crystal, space group, case, method, remark, result
rutile germanium dioxide, "P4_2/mnm, #136", Ru at the Ge position (RuGe), r²SCAN with HSE06 band edges, such peaks were too low in GaN, emission peak energy for radiative electron capture in charge state +1 1.84 eV
ordered Mg0.25Zn0.75Se, "P-43m, #215", "Ni at the Mg position (NiMg), alloy with an ordered atomic arrangement", r²SCAN with HSE06 band edges, such peaks were too low in GaN; this method missed its lab check on levels, PL peak position for radiative hole capture by the -1 charge state 1.81 eV
ordered Ga0.125Al0.875N, "Cm, #8", "Gd at the Al position (GdAl), ordered alloy, Wyckoff position 2a, coordinated by 4 N at an average distance of 1.90 Å", r²SCAN with HSE06 band edges + a polaron self-interaction correction, such peaks were too low in GaN, emission peak energy for radiative electron capture in charge state +1 4.09 eV
ordered Mg0.125Zn0.875Se, "F-43m, #216", "Co at the Mg position (CoMg), alloy with an ordered atomic arrangement", r²SCAN with HSE06 band edges, such peaks were too low in GaN; this method missed its lab check on levels, PL peak position for radiative hole capture by the -1 charge state 2.16 eV
ordered Mg0.75Cd0.25Te, "P-43m, #215", "Ge at the Te position (GeTe), alloy with an ordered atomic arrangement", r²SCAN+rVV10 with HSE06 band edges, such peaks were too low in GaN, PL peak position for radiative hole capture by the -1 charge state 1.02 eV
ordered In0.25Al0.75P, "P-43m, #215", "Nb at the In position (NbIn), alloy with an ordered atomic arrangement", r²SCAN with HSE06 band edges, such peaks were too low in GaN, emission peak energy for radiative electron capture in charge state +1 1.23 eV
ferroelectric LiNbO3, R3c, Se on O's site, r²SCAN with HSE06 band edges, such peaks were too low in GaN, PL peak position for radiative hole capture by the 0 charge state 1.69 eV
rhombohedral LaAlO3, R-3c, interstitial Au, r²SCAN with HSE06 band edges, a lower state may be missing; a charge may not be stable; such peaks were too low in GaN, emission peak energy for radiative electron capture in charge state +2 1.73 eV
tetragonal hafnium oxide, -, vanadium at the Hf position, r²SCAN with HSE06 band edges, a charge may not be stable; such peaks were too low in GaN; this method missed its lab check on levels, emission peak energy for radiative electron capture in charge state 0 1.96 eV
alpha-MoO3, Pnma, "Br on O's site, on the 4c site with 1 Mo neighbours at a mean 1.67 Å", r²SCAN+rVV10 with HSE06 band edges + a polaron self-interaction correction, a lower state may be missing; such peaks were too low in GaN; this method missed its lab check on levels, PL peak position for radiative hole capture by the 0 charge state 1.64 eV
ordered AlSb0.125As0.875, "F-43m, #216", "F interstitial defect (F_i), alloy with an ordered atomic arrangement", r²SCAN with HSE06 band edges, a lower state may be missing; such peaks were too low in GaN, emission peak energy for radiative electron capture in charge state 0 1.37 eV
cubic La2O3, Ia-3, interstitial Cu, r²SCAN with HSE06 band edges, a lower state may be missing; the carriers may be the host's own; such peaks were too low in GaN, emission peak energy for radiative electron capture in charge state +2 2.83 eV